At the r2SCAN level, O trapped at a vacancy of Ti in TiSi2 [Fddd] (O next to 2 Si) shows a d_min(O-Si) of 1.72 Å and a d(O–V_Ti) with the vacancy at the nearest ideal Ti site of 1.46 Å. According to r2SCAN, interstitial O at the Σ11 (113)[1-10] symmetric tilt grain boundary in fluorite CoSi2 (areal solute density 2.13 atoms/nm²) has a closest O-Si approach of 1.70 Å, a closest O-Co approach of 1.94 Å and a GB expansion along the plane normal, referenced to the clean GB of 0.17 Å.